We ran DD-r2SCAN on the calcium–hydrogen complex (Ca_Hf–H_i) in monoclinic HfO2 [P21/c] (N↑ − N↓ equivalent to 1 μB at q = 0 and 0 μB at q = -1) (remark: one charge is never the lowest (negative U); such barriers missed their lab check, and real ones can be far lower) and found that its classical electron trapping barrier from configuration-coordinate potential energy curves, defect charge 0 before capture is 2.16 eV.
When an O atom (neighbours Zn at 1.78 Å (which has 3 O), Zn at 1.91 Å (4 O), Zn at 1.91 Å (4 O); 3.05 Å from the defect) at an O vacancy holding one H (charge +1; as H on metal; the missing O was bonded to 1 Ga and 2 Zn; nearest metals Ga at 1.8 Å, Zn at 1.9 Å, Zn at 2.4 Å, Zn at 3.3 Å and Zn at 3.6 Å) in amorphous GaZnO_x (Ga/Zn = 1/5) is calculated with LAK on r2SCAN geometries (remark: such values missed their lab check; a learned potential made the glass), the ¹⁷O C_Q is 3.56 MHz and the asymmetry parameter of the nuclear quadrupole interaction is 0.88.
We ran rev-vdW-DF2 on the dissociative step O2* → 2 O* on the Rh(211) slab precovered to 1.7 MeCp nm⁻² (lateral cell area: 1.78 nm²) (remark: the layer has a lower arrangement that the search missed; counts from the reactant's rearranged layer; the top may be too high, as its layer is in a higher form than the reactant's) and found that its oxygen–oxygen distance in the transition structure (bond being broken) is 1.69 Å, its imaginary frequency of the transition state (magnitude, rigid slab) is 399 cm^-1, its net Bader charge on the adsorbate in the activated complex is -0.92 e and its ΔE_ZPE‡ for the forward reaction is -0.03 eV.
We ran r2SCAN+rVV10 on a bilayer of PtSSe (S-Pt-Se from the bottom) on PtSSe (Se-Pt-S from the bottom) midway between AcB CaB and AcB AbC stacking (stacking notation starts at the bottom, capitals mark anions) (remark: not checked against measurements) and found that its energy relative to AcB CaB stacking is 26.31 meV per unit cell and its interlayer spacing d (between the facing atomic planes) is 2.966 Å.
We ran HSE06 on r2SCAN+rVV10 geometries on a HfSSe (S-Hf-Se from the bottom) on HfS2 bilayer with both layers on AbC sites (stacking sequence read from the bottom up, capital letters denote anions, lattice-matched by strain) (remark: not checked against measurements) and found that its vacuum-aligned VBM at Γ (upper-side vacuum) is -6.286 eV, its fraction of the VBM state localized on layer 1 from the bottom is 0.00 %, its fraction of the VBM state localized on layer 2 from the bottom is 100 %, its EC(M) − E_vac,top is -4.934 eV, its fraction of the CBM state localized on layer 1 from the bottom is 80 % and its fraction of the CBM state localized on layer 2 from the bottom is 20 %.
We ran r2SCAN+rVV10 on the band of the bend of OH bonded to Si (mixed with the Si-O stretch of OH bonded to Si; the lower in wavenumber of 2 such; 3 modes per cell) at the reacting site after the step O-H* + Hf(OiPr)4 → O-Hf(OiPr)3* + iPrOH on α-cristobalite SiO2(101) with 4.9 single silanols per nm² (1.6 nm² cell) (remark: the product may have lower forms) and found that its participation of the named motion in the band is 55 %.
We ran optB88-vdW//rev-vdW-DF2 on the reaction Al(CH3)2Cl* → Al(CH3)2* + Cl* on Al-terminated γ-TiAl(110) precovered with 4.4 N(CH3)2 per nm² (1.37 nm² cell) (remark: the same calculation in rev-vdW-DF2 missed its lab check on clean surfaces' barriers; the saddle has no imaginary mode on a rigid slab; the layer rearranges into a higher form than its reference, and a lower one may exist; it binds differently on the clean surface) and found that its change in apparent activation energy relative to the clean surface, both measured from the gas phase is 1.25 eV.
When a Ge dangling bond (backed by two Si and one Ge) with N in place of the Ge near the interface of SiO2 on relaxed Si0.75Ge0.25(001) (0.9 Å into the Si0.75Ge0.25 from interface 1) is calculated with HISS (remark: one site in one model; not checked against measurements), the passivation reaction energy (negative if exothermic) exchanging atoms with N2 molecules and Ge (Fermi level at mid-gap of Si0.75Ge0.25) is -0.59 eV.